Computed values

At the DFT-r2SCAN level, RuPt [P-6m2] (at 6 GPa) shows a volume strain ε_V of -1.875 %.
At the DFT-PBEsol level, μ-Nb6Fe7 [R-3m] shows a magnetization M of 0.68 μB/atom.
According to DFT-PBEsol, CsFeMo2O8 [P-3m1] (remark: doubtful) has a harmonic average of the effective mass of holes over crystal directions of 3.006 m_0.
At the MACE-MPA-0 (machine-learned potential) level, YC2 [I4/mmm] shows an enthalpy of formation of 1.50 eV/atom. In experiments on YC2 (tetragonal, I4/mmm), the formation enthalpy is -113 kJ/mol, or -0.3904 eV/atom (298 K).
According to DFT-PBE, β-SnTe (+0.75% isotropic strain within the (0001) plane) has a strain energy per atom of 0.462 meV per atom and an average of the two in-plane principal stresses (tension taken as positive) of 0.381 GPa.
At the DFT-PBEsol level, Nb shows a K_0 of 181 GPa. Measurements on it find a bulk modulus of 170.3 GPa (bcc, polycrystal, 298 K).
At the DFT-PBE level, a 2D sheet of ZrTiTe4 shows an E_vac − E_F of 4.79 eV.
At the PET-OMat-S (machine-learned potential) level, Li2MgMn3O8 [R-3m] (uniaxially strained by -2.4% along [0001]) shows a strain energy per atom of 3.123 meV per atom and a longitudinal stress in uniaxial tension (+) or compression (−) of -4.050 GPa.
At the GFN1-xTB (tight binding) level, h-BN [P63/mmc] (at 1 GPa) shows a calculated bandgap energy of 3.06 eV. Experimentally, BN (hexagonal, P63/mmc) at ambient pressure has a band gap of 6.4 eV (approximate).
According to rev-vdW-DF2, HfZr3O8 [P-4m2] (+1.6% isotropic strain within the (001) plane) has a cell volume per atom of 11.5 Å^3/atom.
At the DFT-PBEsol level, AgAu2In [F-43m] shows an enthalpy of formation of -0.10 eV/atom.
According to MACE-MPA-0 (machine-learned potential), TaTi2Al6 [C222] has an enthalpy of formation of -0.20 eV/atom.
At the DFT-PBE level, Mn3SnN [R-3m] (under 16 GPa) shows a lattice parameter a of 5.322 Å, a lattice constant c of 6.738 Å, a theoretical density of 8.967 g/cc, a mean nearest-neighbour (NN) spacing of 2.055 Å, a shortest N nearest-neighbour distance of 1.903 Å and a longest center-to-vertex distance in the N coordination polyhedron of 1.903 Å.
At the DFT-PBEsol level, Ta3NbC4 [Cmmm] shows a DOS within ~0.2 eV of E_F of 0.322 states/eV per atom.
At the DFT-PBEsol level, Ga2O3 [C2/c] shows a theoretical density of 4.787 g/cc, a mean nearest-neighbour (NN) spacing of 1.862 Å, a lattice parameter a of 9.260 Å, a unit-cell parameter b of 5.889 Å, a lattice constant c of 5.424 Å and a conventional unit cell angle β of 118.4 °. In experiments on Ga2O3 (alpha, R-3c), the density is 6.44 g/cm³.
At the GFN1-xTB (tight binding) level, CdBi4Te7 [P-3m1] shows a VRH shear modulus G of 19.27 GPa, a modulus of elasticity (Hill average) of 53.09 GPa, an elastic modulus C11 of 103.2 GPa, an elastic modulus C12 of 49.28 GPa, an elastic modulus C13 of 65.32 GPa and an elastic modulus C33 of 84.63 GPa.